First-principles data

## Ga2SiTe (space group I-42d)
r²SCAN's bands and phonons, by Fröhlich's formula results
Fröhlich coupling constant α of the more strongly coupled carrier (r2SCAN phonons): 0.2

## thallium calcium bromide (space group Cmcm)
r²SCAN's bands and phonons, by Fröhlich's formula results
Fröhlich coupling constant α of the more strongly coupled carrier (r2SCAN phonons): 7.3